DFT results

| formula | case | theory | remark | result |
|---|---|---|---|---|
| (O2)_i in low-density a-InGaZnO4 (ρ = 5.53 g cm⁻³) | site next to a void, relaxing at q = 0 to triplet O2 with no O–metal bonds | HSE06 (relaxed in HSE06) | a learned potential made the glass; not checked against measurements, and a related check on crystals missed; one site in one model; includes a lasting rearrangement of the glass | correlation energy U including structural relaxation 0.04 eV |
| α-cristobalite SiO2(101) with 4.9 NH2 per nm² | band of the rock of NH2 bonded to Si (mixed with the Si-N stretch of NH2 bonded to Si; motion of the slab's own bonds; 8 modes per cell) at the reacting site before the step N-H* + HfCl4 → N-HfCl3* + HCl, 1.6 nm² cell | rev-vdW-DF2 | such values missed their lab check in r2SCAN+rVV10; one of several forms of this termination | intensity-weighted harmonic frequency ΣI_iω_i/ΣI_i 901 cm^-1 |
| bare monoclinic HfO2(-111) | reaction HfCl4 → HfCl3* + Cl* (dissociative adsorption), 1.31 nm² cell | transition-state theory on ωB97M-V//r2SCAN+rVV10 | r2SCAN+rVV10 missed its lab check on barriers; a lower path may exist | log10(k/s⁻¹) from the adsorbed state at 100 °C 1.0; log10(k/s⁻¹) from the adsorbed state at 200 °C 3.4; log10(k/s⁻¹) from the adsorbed state at 300 °C 5.0; log10(k/s⁻¹) from the adsorbed state at 400 °C 6.1 |
| SiMe3(NEt2) adsorbed on Ru(0001), with a full layer of H in fcc hollows | coverage 0.99 per nm², reacted: SiC7H20N (with H from the surface, unbound) | r2SCAN+rVV10 | not checked against measurements; other products may be lower | reaction energy for chemisorption from the gas, with reaction at the surface (negative = exothermic) -0.77 eV |